Crystal	Symmetry	Method	Enthalpy of mixing ΔH_mix from the Pmm2 end members Pb₂SeTe and Sn₂SeTe [meV atom⁻¹]
PbSnSeTe	No. 5	B3LYP	-1.314